Computed values

CH2 on freestanding 1L-MoS2 (adsorbed without dissociation, 0.72/nm²) was studied in r2SCAN+rVV10, where its E_def,surf equals 0.06 eV, its molecular deformation energy on adsorption equals 0.05 eV, its ΔE_int of the deformed adsorbate and slab equals -1.89 eV, its adsorption energy contribution from nonlocal vdW correlation equals -0.14 eV, its ΔZPE of adsorption equals 0.18 eV and its highest-frequency harmonic mode of the adsorbate equals 3265 cm^-1.
HCl adsorbed on bare Au(111) (coverage 0.86 per nm², intact) was studied in r2SCAN+rVV10 (remark: the real surface's reconstruction is left out), where its E_def,surf equals 0.00 eV, its molecular deformation energy on adsorption equals 0.01 eV, its ΔE_int of the deformed adsorbate and slab equals -0.27 eV, its adsorption energy contribution from nonlocal vdW correlation equals -0.14 eV, its ΔZPE of adsorption equals 0.01 eV and its highest-frequency harmonic mode of the adsorbate equals 2693 cm^-1.
NEt3 adsorbed on dried amorphous SiO2, with strained, exposed Si and 1.4 free OH per nm² (coverage 0.69 per nm², intact) was studied in r2SCAN+rVV10 (remark: one small patch, and a learned potential made the glass; the surface is metastable, as it has a lower form), where its E_def,surf equals 1.32 eV, its molecular deformation energy on adsorption equals 0.46 eV, its ΔE_int of the deformed adsorbate and slab equals -3.61 eV and its adsorption energy contribution from nonlocal vdW correlation equals -0.52 eV.
Within r2SCAN+rVV10, OH adsorbed on TiN(111) with a full monolayer of O at the next N lattice sites and 1/3 ML H bonded to the O (adsorbed without dissociation, 1.08/nm²) (remark: an idealized termination; at best metastable, as a reacted form is lower in r2SCAN+rVV10; a bond of the surface opens) is found to have an E_def,surf of 2.64 eV, a molecular deformation energy on adsorption of 0.01 eV, a ΔE_int of the deformed adsorbate and slab of -5.69 eV, an adsorption energy contribution from nonlocal vdW correlation of 0.03 eV, a ΔZPE of adsorption of 0.11 eV and a highest-frequency harmonic mode of the adsorbate of 3851 cm^-1.